First-principles data

When bilayer NiO2 is calculated with r²SCAN+rVV10 (remark: this method failed a lab check: normal stiffness), the out-of-plane interlayer stiffness is 97.7 GPa/nm.
We ran r²SCAN+rVV10 on bilayer VBr2 (remark: this method failed a lab check: normal stiffness) and found that its out-of-plane interlayer stiffness is 42.2 GPa/nm.
We ran r²SCAN+rVV10 on Hf5P2Te4 (2L) and found that its out-of-plane interlayer stiffness is 43.4 GPa/nm, its shear stiffness Ks is 14.2 GPa/nm and its interlayer gap measured between outermost atom centers is 3.38 Å.
We ran r²SCAN+rVV10 on InSiTe3 (2L) and found that its out-of-plane interlayer stiffness is 39.6 GPa/nm, its shear stiffness Ks is 12.7 GPa/nm and its interlayer gap measured between outermost atom centers is 3.43 Å.
When bilayer Hf3Se2 is calculated with r²SCAN+rVV10, the out-of-plane interlayer stiffness is 63.2 GPa/nm, the shear stiffness Ks is 47.5 GPa/nm and the interlayer gap measured between outermost atom centers is 2.72 Å.
We ran r²SCAN+rVV10 on bilayer TaS2 and found that its out-of-plane interlayer stiffness is 70.5 GPa/nm, its shear stiffness Ks is 22.9 GPa/nm and its interlayer gap measured between outermost atom centers is 2.99 Å.
When bilayer Nb2PtS6 is calculated with r²SCAN+rVV10, the out-of-plane interlayer stiffness is 66.4 GPa/nm, the shear stiffness Ks is 26.2 GPa/nm and the interlayer gap measured between outermost atom centers is 2.26 Å.
When bilayer hBN is calculated with r²SCAN+rVV10, the out-of-plane interlayer stiffness is 101 GPa/nm, the shear stiffness Ks is 16.0 GPa/nm and the interlayer gap measured between outermost atom centers is 3.30 Å.
When VS2 (2L) is calculated with r²SCAN+rVV10, the out-of-plane interlayer stiffness is 65.0 GPa/nm, the shear stiffness Ks is 17.6 GPa/nm and the interlayer gap measured between outermost atom centers is 3.15 Å.
When 2L 1T′-MoTe2 is calculated with r²SCAN+rVV10, the out-of-plane interlayer stiffness is 44.1 GPa/nm, the shear stiffness Ks is 15.3 GPa/nm and the interlayer gap measured between outermost atom centers is 3.04 Å.
When BL In2Te5 (SG #15) is calculated with r²SCAN+rVV10, the out-of-plane interlayer stiffness is 39.2 GPa/nm, the shear stiffness Ks is 11.1 GPa/nm and the interlayer gap measured between outermost atom centers is 2.65 Å.
When CrPSe3 (2L) is calculated with r²SCAN+rVV10, the out-of-plane interlayer stiffness is 61.9 GPa/nm, the shear stiffness Ks is 6.11 GPa/nm and the interlayer gap measured between outermost atom centers is 3.17 Å.
We ran r²SCAN+rVV10 on MgCl2 (2L) (remark: this method failed a lab check: normal stiffness) and found that its out-of-plane interlayer stiffness is 41.9 GPa/nm.
We ran r²SCAN+rVV10 on V2Te2O7F2 (2L) (remark: this method failed a lab check: normal stiffness) and found that its out-of-plane interlayer stiffness is 157 GPa/nm.
When VOF3 (2L) is calculated with r²SCAN+rVV10 (remark: this method failed a lab check: normal stiffness), the out-of-plane interlayer stiffness is 57.2 GPa/nm.
We ran r²SCAN+rVV10 on Nb2AgSe4 (2L) and found that its out-of-plane interlayer stiffness is 72.8 GPa/nm, its shear stiffness Ks is 8.82 GPa/nm and its interlayer gap measured between outermost atom centers is 3.13 Å.
When IrBr3 (2L) is calculated with r²SCAN+rVV10 (remark: this method failed a lab check: normal stiffness), the out-of-plane interlayer stiffness is 48.0 GPa/nm.
We ran r²SCAN+rVV10 on AgAlP2Se6 (2L) and found that its out-of-plane interlayer stiffness is 47.9 GPa/nm, its shear stiffness Ks is 10.4 GPa/nm and its interlayer gap measured between outermost atom centers is 3.35 Å.
When NaNbCl6 (2L) is calculated with r²SCAN+rVV10 (remark: this method failed a lab check: normal stiffness), the out-of-plane interlayer stiffness is 32.0 GPa/nm.
We ran r²SCAN+rVV10 on Mg(OH)2 (2L) (remark: this method failed a lab check: normal stiffness) and found that its out-of-plane interlayer stiffness is 172 GPa/nm.
When bilayer TaTe2 is calculated with r²SCAN+rVV10, the out-of-plane interlayer stiffness is 70.0 GPa/nm, the shear stiffness Ks is 28.3 GPa/nm and the interlayer gap measured between outermost atom centers is 2.79 Å.
When LuOI (2L) is calculated with r²SCAN+rVV10 (remark: this method failed a lab check: normal stiffness), the out-of-plane interlayer stiffness is 39.1 GPa/nm.